| Crystal | Space group | Method | Remark | E_form [eV atom⁻¹] |
|---|---|---|---|---|
| SnGa₂Te₄ | #12 | TM | doubtful: it includes the strain energy of another functional's geometry | -0.21 |
| InGeI₂Br | #8 | DFT-LDA | - | -0.73 |
| VAsO₅ | #129 | r2SCAN+D3(BJ) | - | -1.86 |
| In₃AsSb₂ | #186 | PET-OMat-S (machine-learned potential) | - | -0.13 |
| Ni₂RuMgC | #123 | PET-OMat-S (machine-learned potential) | - | -0.14 |
| Al₃PtTa₂ | #156 | SevenNet-0 (machine-learned potential) | doubtful: it relaxed to a cell whose proportions differ from the given one's by over 8% | -0.38 |
| BaHCl₂ | #10 | DFT (PBEsol) | - | -1.99 |
| Ti3Ru2Zn | P4/mmm | r2SCAN meta-GGA | - | -0.64 |